{"compound": "monoclinic Cs2Na(CO3)F", "space_group": "C2, monoclinic", "method": "diffusion Monte Carlo on cohesion (with LDA's fixed nodes, against r2SCAN)", "diffusion Monte Carlo correction to the cohesive energy [eV atom⁻¹]": -0.03}
{"compound": "pseudowollastonite-type strontium metasilicate", "method": "diffusion Monte Carlo on cohesion (with LDA's fixed nodes, against r2SCAN)", "diffusion Monte Carlo correction to the cohesive energy [eV atom⁻¹]": 0.01}